DFT results

GGA-PBEsol gives WMo₃N₂ (space group Pmm2, no. 25) (uniaxial strain ε = +1% along [001]) a volume of 11.8 Å³/atom.

r²SCAN predicts that Sr₄PBiO (space group I4mm, no. 107) has a volume of 29.4 Å³/atom.

GGA-PBEsol predicts that SnRaNa₂Se₄ (space group I4̄2m, no. 121) has a volume of 30.1 Å³/atom.

r²SCAN gives lanthanum lutetium oxide (space group P6̄m2, no. 187) a volume of 20.0 Å³/atom.

optB88-vdW predicts that Al5P3Sb2 (space group R3m) has a volume of 24.3 Å³/atom.

r²SCAN gives SnZrScC (space group P3̄m1, no. 164) a volume of 18.2 Å³/atom.

rVV10 gives LiSeS7 (space group Cm) a volume of 21.9 Å³/atom.

MS1 predicts that TaLaBa₂O₆ (space group R3̄, no. 148) has a volume of 16.2 Å³/atom.